amorphous In-Ga-Zn-O (In:Ga:Zn = 1:1:2), O atom (neighbours Zn at 1.95 Å (which has 4 O), In at 2.18 Å (4 O), In at 2.19 Å (6 O), In at 2.23 Å (5 O); 2.85 Å from the defect) at an O vacancy (charge +1; the missing O was bonded to 2 In and 2 Zn; nearest metals Zn at 1.9 Å, In at 2.0 Å, In at 2.5 Å, Zn at 3.0 Å and Ga at 3.4 Å) by r2SCAN (remark: a learned potential made the glass; this form is never the stable one in HSE06) → integrated s spin density within the atom's PAW sphere 0.006 electrons, atomic p spin population (PAW sphere) 0.049 electrons
amorphous In-Ga-Zn-O (In:Ga:Zn = 2:3:1), O atom (neighbours Ga at 1.85 Å (which has 4 O), Ga at 2.01 Å (5 O), In at 2.15 Å (6 O); 2.48 Å from the defect) at an O vacancy holding one H (charge 0; as H on metal; the missing O was bonded to 1 In and 2 Ga; nearest metals In at 1.8 Å, Ga at 1.9 Å, Ga at 2.4 Å, Zn at 2.8 Å and In at 3.0 Å) by HSE06 on r2SCAN geometries (remark: a learned potential made the glass; this form is never the stable one in HSE06) → integrated s spin density within the atom's PAW sphere 0.003 electrons, atomic p spin population (PAW sphere) 0.036 electrons
amorphous InGaZnO₄ quenched at 270 K/ps, Zn atom (neighbours O at 1.88, 1.90 and 1.95 Å; nearest metal Zn at 3.07 Å; 2.02 Å from the defect) at an O vacancy (charge +1; the missing O was bonded to 1 Ga and 2 Zn; nearest metals Ga at 1.6 Å, Zn at 2.0 Å, Zn at 2.4 Å, Ga at 2.7 Å and Ga at 2.7 Å) by LAK on r2SCAN geometries (remark: a learned potential made the glass; this form is never the stable one in HSE06) → integrated s spin density within the atom's PAW sphere 0.000 electrons, atomic p spin population (PAW sphere) 0.011 electrons, local d spin magnetization in the PAW sphere 0.014 electrons
amorphous In-Ga-Zn-O (In:Ga:Zn = 2:1:3), H atom (neighbours Zn at 1.62 Å (which has 3 O), Zn at 1.71 Å (3 O); nearest O at 2.58 and 2.71 Å) at an O vacancy holding one H (charge 0; as H on metal; the missing O was bonded to 2 In and 2 Zn; nearest metals Zn at 1.9 Å, In at 2.0 Å, Zn at 2.0 Å, In at 2.5 Å and In at 3.5 Å) by HSE06 on r2SCAN geometries (remark: a learned potential made the glass; it may ionize in a larger cell; this form is never the stable one in HSE06) → integrated s spin density within the atom's PAW sphere 0.016 electrons
amorphous In-Ga-Zn-O (In:Ga:Zn = 1:2:1), In atom (neighbours O at 2.09, 2.10, 2.13 and 2.22 Å; H at 2.23 Å; nearest metal Ga at 2.76 Å; 1.84 Å from the defect) at an O vacancy holding one H (charge 0; as H on metal; the missing O was bonded to 1 In, 2 Ga and 1 Zn; nearest metals Ga at 1.7 Å, In at 1.8 Å, Ga at 2.1 Å, Zn at 2.6 Å and Zn at 3.6 Å) by LAK on r2SCAN geometries (remark: a learned potential made the glass; this form is never the stable one in HSE06) → integrated s spin density within the atom's PAW sphere 0.046 electrons, atomic p spin population (PAW sphere) 0.061 electrons, local d spin magnetization in the PAW sphere 0.013 electrons
amorphous indium-zinc oxide (1:1 In:Zn), In atom (neighbours O at 2.06, 2.08 and 2.23 Å; nearest metal In at 3.13 Å; 1.88 Å from the defect) with the most spin in its sphere at an O vacancy (charge +1; the missing O was bonded to 3 In; nearest metals In at 1.9 Å, In at 2.1 Å, In at 2.7 Å, Zn at 3.0 Å and Zn at 3.3 Å) by HSE06 on r2SCAN geometries (remark: a learned potential made the glass; this form is never the stable one in HSE06) → integrated s spin density within the atom's PAW sphere 0.079 electrons, atomic p spin population (PAW sphere) 0.072 electrons, local d spin magnetization in the PAW sphere 0.006 electrons
amorphous In-Ga-Zn-O (In:Ga:Zn = 1:4:1), Ga atom (neighbours O at 1.82, 1.83 and 1.89 Å; nearest metal Ga at 2.89 Å; 1.87 Å from the defect) at an O vacancy (charge +1; the missing O was bonded to 3 Ga; nearest metals Ga at 1.7 Å, Ga at 1.9 Å, Ga at 2.6 Å, Zn at 3.4 Å and Ga at 3.4 Å) by r2SCAN (remark: a learned potential made the glass; this form is never the stable one in HSE06) → integrated s spin density within the atom's PAW sphere 0.031 electrons, atomic p spin population (PAW sphere) 0.054 electrons, local d spin magnetization in the PAW sphere 0.015 electrons
amorphous In-Ga-Zn-O (In:Ga:Zn = 1:3:2), In atom (neighbours O at 2.06, 2.06, 2.07, 2.23 and 2.38 Å; nearest metal Ga at 3.05 Å; 3.43 Å from the defect) at an O vacancy (charge +1; the missing O was bonded to 1 In, 1 Ga and 1 Zn; nearest metals Ga at 1.7 Å, Zn at 2.0 Å, In at 2.5 Å, Ga at 3.1 Å and In at 3.4 Å) by HSE06 on r2SCAN geometries (remark: a learned potential made the glass; this form is never the stable one in HSE06) → integrated s spin density within the atom's PAW sphere -0.001 electrons, atomic p spin population (PAW sphere) -0.002 electrons, local d spin magnetization in the PAW sphere 0.000 electrons
amorphous In-Zn oxide (In:Zn = 5:1), In atom (neighbours O at 2.10, 2.15, 2.16, 2.26 and 2.50 Å; H at 2.10 Å; nearest metal Zn at 3.22 Å; 2.1 Å from the defect) at an O vacancy holding two H (charge +1; as two H on metals; the missing O was bonded to 4 In and 1 Zn; nearest metals Zn at 1.9 Å, In at 2.4 Å, In at 2.6 Å, In at 2.8 Å and In at 2.8 Å) by r2SCAN (remark: a learned potential made the glass; the structure isn't a minimum in HSE06; this form is never the stable one in HSE06) → integrated s spin density within the atom's PAW sphere -0.005 electrons, atomic p spin population (PAW sphere) 0.005 electrons, local d spin magnetization in the PAW sphere 0.014 electrons
Ga₂O₃ in the amorphous phase, O atom (neighbours Ga at 1.86 Å (which has 4 O), Ga at 1.89 Å (3 O), Ga at 1.90 Å (5 O); 2.91 Å from the defect) at an O vacancy holding one H (charge 0; as H on metal; the missing O was bonded to 3 Ga; nearest metals Ga at 1.7 Å, Ga at 1.8 Å, Ga at 1.9 Å, Ga at 3.3 Å and Ga at 3.3 Å) by r2SCAN (remark: a learned potential made the glass; this form is never the stable one in HSE06) → integrated s spin density within the atom's PAW sphere 0.006 electrons, atomic p spin population (PAW sphere) 0.043 electrons
amorphous gallium-zinc oxide (1:1 Ga:Zn), Zn atom (neighbours O at 1.96, 1.97, 1.99 and 2.01 Å; nearest metal Zn at 2.86 Å; 5.09 Å from the defect) at an O vacancy (charge +1; the missing O was bonded to 1 Ga and 3 Zn; nearest metals Ga at 1.9 Å, Zn at 2.5 Å, Zn at 2.6 Å, Zn at 2.7 Å and Ga at 3.6 Å) by r2SCAN (remark: a learned potential made the glass; this form is never the stable one in HSE06) → integrated s spin density within the atom's PAW sphere 0.002 electrons, atomic p spin population (PAW sphere) 0.002 electrons, local d spin magnetization in the PAW sphere 0.001 electrons
amorphous indium-gallium oxide (1:5 In:Ga), Ga atom (neighbours O at 1.78, 1.81 and 1.87 Å; nearest metal Ga at 2.80 Å; 1.93 Å from the defect) at an O vacancy (charge +1; the missing O was bonded to 3 Ga; nearest metals Ga at 1.7 Å, Ga at 1.9 Å, Ga at 2.3 Å, In at 3.5 Å and Ga at 3.7 Å) by HSE06 on r2SCAN geometries (remark: a learned potential made the glass; this form is never the stable one in HSE06) → integrated s spin density within the atom's PAW sphere 0.033 electrons, atomic p spin population (PAW sphere) 0.067 electrons, local d spin magnetization in the PAW sphere 0.019 electrons
amorphous gallium-zinc oxide (1:5 Ga:Zn), Zn atom (neighbours O at 1.92, 1.97, 2.00 and 2.00 Å; nearest metal Ga at 3.08 Å; 4.64 Å from the defect) at an O vacancy (charge +1; the missing O was bonded to 1 Ga and 2 Zn; nearest metals Ga at 1.8 Å, Zn at 1.9 Å, Zn at 2.6 Å, Zn at 2.8 Å and Zn at 2.9 Å) by r2SCAN (remark: a learned potential made the glass; this form is never the stable one in HSE06) → integrated s spin density within the atom's PAW sphere 0.003 electrons, atomic p spin population (PAW sphere) 0.003 electrons, local d spin magnetization in the PAW sphere 0.001 electrons
amorphous indium-zinc oxide (2:1 In:Zn), In atom (neighbours O at 2.11, 2.14 and 2.19 Å; H at 1.91 Å; nearest metal Zn at 3.06 Å; 1.91 Å from the defect) with the most spin in its sphere at an O vacancy holding one H (charge 0; as H on metal; the missing O was bonded to 3 In; nearest metals In at 2.0 Å, In at 2.0 Å, In at 2.7 Å, In at 3.4 Å and In at 3.5 Å) by r2SCAN (remark: a learned potential made the glass; it may ionize in a larger cell; this form is never the stable one in HSE06) → integrated s spin density within the atom's PAW sphere 0.080 electrons, atomic p spin population (PAW sphere) 0.087 electrons, local d spin magnetization in the PAW sphere 0.002 electrons
amorphous Ga-Zn oxide (Ga:Zn = 5:1), O atom (neighbours Ga at 1.84 Å (which has 4 O), Ga at 1.91 Å (3 O), Ga at 2.00 Å (5 O); 3.38 Å from the defect) at an O vacancy holding one H (charge 0; as H on metal; the missing O was bonded to 3 Ga; nearest metals Ga at 1.8 Å, Ga at 2.0 Å, Ga at 2.1 Å, Ga at 3.2 Å and Ga at 3.4 Å) by HSE06 on r2SCAN geometries (remark: a learned potential made the glass; it may ionize in a larger cell; this form is never the stable one in HSE06) → integrated s spin density within the atom's PAW sphere 0.009 electrons, atomic p spin population (PAW sphere) 0.045 electrons
amorphous indium-zinc oxide (1:3 In:Zn), In atom (neighbours O at 2.11, 2.18, 2.19 and 2.27 Å; nearest metal Zn at 3.01 Å; 2.17 Å from the defect) with the most spin in its sphere at an O vacancy (charge +1; the missing O was bonded to 2 In and 1 Zn; nearest metals Zn at 1.8 Å, In at 2.2 Å, In at 2.3 Å, Zn at 3.2 Å and Zn at 3.3 Å) by r2SCAN (remark: a learned potential made the glass; it may ionize in a larger cell; this form is never the stable one in HSE06) → integrated s spin density within the atom's PAW sphere 0.111 electrons, atomic p spin population (PAW sphere) 0.066 electrons, local d spin magnetization in the PAW sphere 0.002 electrons
amorphous In-Ga-Zn oxide (In:Ga:Zn = 2:1:2), In atom (neighbours O at 2.06, 2.11, 2.12, 2.14 and 2.18 Å; nearest metal Zn at 3.00 Å; 4.64 Å from the defect) at an O vacancy (charge +1; the missing O was bonded to 3 In and 1 Zn; nearest metals In at 2.0 Å, Zn at 2.1 Å, In at 2.2 Å, In at 2.6 Å and Zn at 3.6 Å) by r2SCAN (remark: a learned potential made the glass; this form is never the stable one in HSE06) → integrated s spin density within the atom's PAW sphere 0.003 electrons, atomic p spin population (PAW sphere) 0.003 electrons, local d spin magnetization in the PAW sphere 0.001 electrons
amorphous gallium-zinc oxide (1:2 Ga:Zn), Ga atom (neighbours O at 1.83, 1.90 and 1.93 Å; nearest metal Ga at 2.73 Å; 1.97 Å from the defect) with the most spin in its sphere at an O vacancy (charge +1; the missing O was bonded to 1 Ga and 3 Zn; nearest metals Ga at 2.0 Å, Zn at 2.2 Å, Zn at 2.3 Å, Zn at 2.7 Å and Zn at 3.3 Å) by r2SCAN (remark: a learned potential made the glass; this form is never the stable one in HSE06) → integrated s spin density within the atom's PAW sphere 0.116 electrons, atomic p spin population (PAW sphere) 0.101 electrons, local d spin magnetization in the PAW sphere 0.006 electrons
amorphous gallium-zinc oxide (2:1 Ga:Zn), O atom (neighbours Ga at 1.88 Å (which has 4 O), Ga at 1.91 Å (3 O), Ga at 1.94 Å (5 O); 2.55 Å from the defect) at an O vacancy (charge +1; the missing O was bonded to 2 Ga and 1 Zn; nearest metals Ga at 1.5 Å, Zn at 2.3 Å, Ga at 2.4 Å, Ga at 3.0 Å and Ga at 3.1 Å) by LAK on r2SCAN geometries (remark: a learned potential made the glass; this form is never the stable one in HSE06) → integrated s spin density within the atom's PAW sphere 0.010 electrons, atomic p spin population (PAW sphere) 0.066 electrons
amorphous In-Ga-Zn-O (In:Ga:Zn = 2:1:1), O atom (neighbours Ga at 1.88 Å (which has 3 O), In at 2.15 Å (6 O), In at 2.16 Å (5 O); 2.87 Å from the defect) at an O vacancy (charge +1; the missing O was bonded to 1 In and 2 Ga; nearest metals Ga at 1.8 Å, In at 2.0 Å, Ga at 2.2 Å, Zn at 3.4 Å and In at 3.6 Å) by HSE06 on r2SCAN geometries (remark: a learned potential made the glass; this form is never the stable one in HSE06) → integrated s spin density within the atom's PAW sphere 0.006 electrons, atomic p spin population (PAW sphere) 0.037 electrons
amorphous In-Ga-Zn-O (In:Ga:Zn = 1:3:6), Ga atom (neighbours O at 1.85, 1.88 and 1.90 Å; nearest metal In at 3.06 Å; 2.57 Å from the defect) with the most spin in its sphere at an O vacancy holding one H (charge 0; as H on metal; the missing O was bonded to 2 In, 1 Ga and 1 Zn; nearest metals In at 1.9 Å, Zn at 2.0 Å, Ga at 2.6 Å, In at 2.6 Å and Zn at 3.0 Å) by r2SCAN (remark: a learned potential made the glass; this form is never the stable one in HSE06) → integrated s spin density within the atom's PAW sphere 0.133 electrons, atomic p spin population (PAW sphere) 0.117 electrons, local d spin magnetization in the PAW sphere 0.003 electrons
amorphous In-Zn oxide (In:Zn = 1:2), O atom (neighbours Zn at 1.99 Å (which has 4 O), Zn at 2.01 Å (4 O), Zn at 2.02 Å (4 O), In at 2.05 Å (5 O); 2.55 Å from the defect) at an O vacancy (charge +1; the missing O was bonded to 2 In and 1 Zn; nearest metals Zn at 1.7 Å, In at 2.1 Å, In at 2.1 Å, Zn at 2.9 Å and Zn at 3.2 Å) by HSE06 on r2SCAN geometries (remark: a learned potential made the glass; this form is never the stable one in HSE06) → integrated s spin density within the atom's PAW sphere 0.003 electrons, atomic p spin population (PAW sphere) 0.045 electrons
amorphous In-Ga oxide (In:Ga = 1:2), In atom (neighbours O at 2.06, 2.10, 2.14, 2.15 and 2.16 Å; nearest metal Ga at 3.13 Å; 3.86 Å from the defect) at an O vacancy (charge +1; the missing O was bonded to 1 In and 2 Ga; nearest metals In at 2.1 Å, Ga at 2.3 Å, Ga at 2.4 Å, In at 3.1 Å and Ga at 3.5 Å) by r2SCAN (remark: a learned potential made the glass; this form is never the stable one in HSE06) → integrated s spin density within the atom's PAW sphere 0.002 electrons, atomic p spin population (PAW sphere) 0.000 electrons, local d spin magnetization in the PAW sphere 0.000 electrons
amorphous In-Ga-Zn-O (In:Ga:Zn = 1:1:4), In atom (neighbours O at 2.08, 2.10, 2.12, 2.16 and 2.36 Å; H at 2.41 Å; nearest metal Ga at 3.06 Å; 2.41 Å from the defect) at interstitial H (charge 0; as H on metal; nearest metals Zn at 1.8 Å, Zn at 2.0 Å, In at 2.4 Å, Zn at 2.6 Å and In at 3.0 Å) by HSE06 on r2SCAN geometries (remark: a learned potential made the glass; the structure isn't a minimum in HSE06; this form is never the stable one in HSE06) → integrated s spin density within the atom's PAW sphere -0.004 electrons, atomic p spin population (PAW sphere) -0.002 electrons, local d spin magnetization in the PAW sphere 0.003 electrons
amorphous In-Ga oxide (In:Ga = 3:1), Ga atom (neighbours O at 1.83, 1.89, 1.89 and 2.06 Å; nearest metal In at 2.96 Å; 1.69 Å from the defect) at an O vacancy (charge +1; the missing O was bonded to 3 In and 1 Ga; nearest metals Ga at 1.7 Å, In at 1.9 Å, In at 2.4 Å, In at 3.2 Å and Ga at 3.4 Å) by r2SCAN (remark: a learned potential made the glass; it may ionize in a larger cell; this form is never the stable one in HSE06) → integrated s spin density within the atom's PAW sphere 0.041 electrons, atomic p spin population (PAW sphere) 0.046 electrons, local d spin magnetization in the PAW sphere 0.010 electrons
amorphous In-Ga-Zn oxide (In:Ga:Zn = 4:2:3), O atom (neighbours Zn at 1.99 Å (which has 4 O), Zn at 2.00 Å (4 O), In at 2.10 Å (4 O), In at 2.21 Å (4 O); 2.78 Å from the defect) at an O vacancy (charge +1; the missing O was bonded to 2 In and 1 Zn; nearest metals In at 2.0 Å, Zn at 2.1 Å, In at 2.2 Å, Ga at 3.5 Å and In at 3.5 Å) by LAK on r2SCAN geometries (remark: a learned potential made the glass; it may ionize in a larger cell; this form is never the stable one in HSE06) → integrated s spin density within the atom's PAW sphere 0.015 electrons, atomic p spin population (PAW sphere) 0.089 electrons
amorphous In-Ga-Zn-O (In:Ga:Zn = 10:1:1), In atom (neighbours O at 2.05, 2.15, 2.17, 2.17 and 2.25 Å; nearest metal Ga at 3.09 Å; 4.56 Å from the defect) at an O vacancy (charge +1; the missing O was bonded to 2 In and 1 Ga; nearest metals Ga at 2.0 Å, In at 2.3 Å, In at 2.7 Å, Zn at 3.6 Å and Ga at 3.8 Å) by r2SCAN (remark: a learned potential made the glass; this form is never the stable one in HSE06) → integrated s spin density within the atom's PAW sphere 0.006 electrons, atomic p spin population (PAW sphere) 0.002 electrons, local d spin magnetization in the PAW sphere 0.000 electrons
amorphous In-Ga-Zn-O (In:Ga:Zn = 5:1:3), In atom (neighbours O at 2.14, 2.18, 2.27, 2.28, 2.31 and 2.33 Å; nearest metal In at 3.15 Å; 4.12 Å from the defect) at an O vacancy (charge +1; the missing O was bonded to 4 In; nearest metals In at 2.0 Å, In at 2.0 Å, In at 2.3 Å, In at 3.6 Å and In at 3.7 Å) by HSE06 on r2SCAN geometries (remark: a learned potential made the glass; it may ionize in a larger cell; this form is never the stable one in HSE06) → integrated s spin density within the atom's PAW sphere 0.004 electrons, atomic p spin population (PAW sphere) 0.000 electrons, local d spin magnetization in the PAW sphere 0.001 electrons